Simulation summary

Compound  Space group  Functional  Magnetic moment per atom [μB per atom]
Ag2CaI6Sr  R-3  DFT-r2SCAN  0.00
β-manganese(IV) oxide  P42/mnm  r2SCAN+U  0.00
C6Ca2GaSi  R3m  DFT-r2SCAN  0.00
AlGePd2  Fm-3m  DFT-r2SCAN  0.00
yttrium oxytungstate  P212121  r2SCAN+rVV10  0.00
CaBe3O4  P-62c  DFT-r2SCAN  0.00
AsF9Sb2  Ama2  DFT-r2SCAN  0.00
Ga3LiMg2  P-3m1  DFT-r2SCAN  0.00